Simulation summary

HSE06 hybrid DFT predicts that a (100) film of AlGaLaZn2 (~10 Å thick ({100} of the parent tetragonal lattice), outermost Al replaced by Sn) has an electronic DOS in a window of about ±0.2 eV centered on the Fermi energy of 0.379 states/eV per atom.
HLE17 predicts that scheelite calcium wolframate(101) (9.5-Å-thick slab) has a calculated bandgap of 4.2 eV.
DFT (PBEsol) gives a Ta_Cr center in Cr2H4K2MgO10 in P-1 (1/6 substitution) (remark: doubtful: the cell isn't fully relaxed) a ΔE_sub of -0.1 eV.
r2SCAN+D3(BJ) predicts that a Se_Te center in Ga4S3Te in Cm (1/4 substitution) has a unit-cell parameter a of 16.21 Å, a b lattice parameter of 3.698 Å, a length of lattice vector c of 6.376 Å, an avg. dopant–NN distance (3 neighbors) of 2.426 Å and a relative change in volume per atom of -1.557 %.
DFT (PBEsol) gives a P_S center in S4V5 in I4/m (1/12 substitution) a ΔE_sub of 0.4 eV.
DFT (PBEsol) predicts that a Rh_Cu center in T′-lanthanum copper oxide in I4/mmm (1/5 substitution) has an electronic DOS in a window of about ±0.4 eV centered on the Fermi energy of 0.252 states/eV per atom, a DOS spin polarization near EF of -32.01 %, a net spin magnetization integrated over the cell of 2.018 μ_B and a largest local magnetic moment (spin contribution) of 0.897 μ_B.
r2SCAN-L predicts that a Ga_Hf center in delta-hafnium(III) nitride (1/16 substitution) (remark: doubtful: it includes the strain energy of another functional's geometry) has a ΔE_sub of 4.3 eV.
DFT (PBEsol) predicts that Al2FePd(110) in P4/mmm (8.3-Å-thick slab) has a specific surface energy of 2.1 J m⁻².
HSE06 hybrid DFT gives AgCu4Ni(10-10) in P-3m1 (9.0-Å-thick slab) an electronic DOS in a window of about ±0.2 eV centered on the Fermi energy of 0.231 states/eV per atom, a DOS spin polarization near EF of -4.08 % and a largest local magnetic moment (spin contribution) of 0.960 μ_B.
DFT (PBEsol) gives CdCl6InRb(11-20) in P312 (6.7-Å-thick slab) a specific surface energy of 0.1 J m⁻².
DFT (PBEsol) predicts that a Cu_Pd center in InPd3 in Pm-3m (1/24 substitution) has a unit-cell parameter a of 3.963 Å, an avg. dopant–NN distance (12 neighbors) of 2.773 Å and a relative change in volume per atom of -0.495 %.
MS-B86bl predicts that B3C5CeU3 in Pmm2 (remark: doubtful: it includes the strain energy of another functional's geometry) has a heat of formation of -0.3 eV/atom.
SevenNet-l3i5 (machine-learned potential) gives AsCaGeRu2(100) in I4mm (6.3-Å-thick slab) a specific surface energy of 1.5 J m⁻².
mBEEF predicts that SrTe2(100) in I4/mcm (3.5-Å-thick slab) has an ionisation energy of 5.0 eV.
BEEF-vdW predicts that Bi2NiO6Pt in R3 has a largest local magnetic moment (spin contribution) of 1.481 μ_B.
HSE06 hybrid DFT predicts that Cu2NiPd(10-10) in R-3m (6.0-Å-thick slab) has a magnetic moment of 0.2 Bohr magnetons per atom.
r2SCAN meta-GGA gives a neutral Hf-on-Zr antisite in HfZr2TiSi8 in Amm2 (36-atom cell, from the pure elements) a ΔEf of 0.3 eV.
HSE06 hybrid DFT gives a v_Se[0] center (site 3 of 6) in HgSe6Zn5 in P1 (relative to the pure elements, supercell of 24 atoms) (remark: doubtful: it includes the strain energy of another functional's geometry) a ΔEf of 1.8 eV.
optB88-vdW predicts that InZr2(001) in C2/m (20.7-Å-thick slab) (remark: doubtful: it includes the strain energy of another functional's geometry) has a specific surface energy of 1.5 J m⁻².
r2SCAN meta-GGA predicts that Cd substituting for Zn in Mg5AgZn2 in I4/mcm (12.5% Cd) has an electronic DOS in a window of about ±0.4 eV centered on the Fermi energy of 0.306 states/eV per atom.
DFT (PBEsol) predicts that the (110) surface of Sc5Ru4Au in P4/mmm (9.1 Å film) has a specific surface energy of 2.0 J m⁻².
BLYP predicts that cubic Laves phase Cr2Ti has an electronic DOS in a window of about ±0.4 eV centered on the Fermi energy of 0.745 states/eV per atom.
HSE06 hybrid DFT gives Co substituting for Fe in fcc Fe in Fm-3m (3.7% Co) an electronic DOS in a window of about ±0.4 eV centered on the Fermi energy of 0.587 states/eV per atom, a DOS spin polarization near EF of -54.42 %, a net spin magnetization integrated over the cell of 82.71 μ_B and a largest local magnetic moment (spin contribution) of 3.228 μ_B.
r2SCAN meta-GGA gives AsLa6P2Se3 in C2/m an electronic DOS in a window of about ±0.4 eV centered on the Fermi energy of 0.387 states/eV per atom.
AM05 gives an As_Bi center (site 1 of 2) in Bi2O7Sr2 in Imma (1/8 substitution) a calculated width of the largest electronic gap close to EF of 0.209 eV and a calculated E_gap (HOMO-LUMO) of 0.209 eV.
DFT (PBEsol) predicts that a W_Cr center in L12 CrPd3 in Pm-3m (1/8 substitution) has a ΔE_sub of -0.3 eV.
HSE06 hybrid DFT gives K2AlF6 in P-3m1 (remark: doubtful: a missing or small moment may come from starting with too little spin, or none) an electronic DOS in a window of about ±0.2 eV centered on the Fermi energy of 0.982 states/eV per atom.
DFT (PBEsol) gives the (100) surface of Pd6CuAl2 in Fmmm (6.0 Å film) an E_vac − EF of 4.9 eV.
DFT (PBEsol) gives InLaSe2 in R-3m an arithmetic mean of the Voigt and Reuss shear moduli of 19.70 GPa, a Young's modulus E in the Hill approximation of 50.49 GPa, an elastic stiffness constant C11 of 63.77 GPa, an elastic stiffness constant C12 of 20.57 GPa, an elastic stiffness constant C13 of 29.13 GPa and an elastic stiffness constant C33 of 61.53 GPa.
GAM gives AgCuHf2(110) in P4mm (9.4-Å-thick slab) an E_vac − EF of 4.1 eV.
DFT-LDA predicts that Al3BaPd2 in P6/mmm has an electronic DOS in a window of about ±0.4 eV centered on the Fermi energy of 0.624 states/eV per atom.
DFT (PBEsol) predicts that an In_W center in Rh3W in P63/mmc (1/6 substitution) (remark: doubtful: the average over energy may be far from the value at the Fermi level itself, and can even change the other way) has an electronic DOS in a window of about ±0.4 eV centered on the Fermi energy of 0.708 states/eV per atom.